Calculated properties

Within PBEsol+DMFT, a neutral K vacancy (site 1 of 2) in KTcCl3 (Cc) (40-atom cell) is found to have a largest lasting moment of a d shell in the paramagnet of 0.042 μB and a largest instantaneous moment of a d shell of 1.528 μB.
AgCuPd$_{3}$Sb (Pm) was studied in PBEsol+DMFT, where its largest lasting moment of a d shell in the paramagnet equals 0.021 μB, its largest instantaneous moment of a d shell equals 0.659 μB and its mass enhancement of the quasiparticles equals 1.018.